Al2InZr [I-4m2, No. 119], neutral In-on-Zr antisite defect, relative to the pure elements, supercell of 36 atoms
functional: GGA-PBEsol
formation energy: 3.09 eV

In7P2As4Sb [R3m, No. 160], neutral P vacancy (site 1 of 2), relative to the pure elements, supercell of 42 atoms
functional: r²SCAN
remark: doubtful
formation energy: 2.71 eV

Co2AgCu [Cm], neutral Co-on-Cu antisite, 36-atom cell, from the pure elements
functional: r2SCAN+rVV10
remark: doubtful: it includes the strain energy of another functional's geometry
formation energy: 0.22 eV

Zn9PdRh2 [P4/mmm, No. 123], neutral Pd vacancy, relative to the pure elements, supercell of 48 atoms
functional: r2SCAN+D3(BJ)-ATM
formation energy: 1.41 eV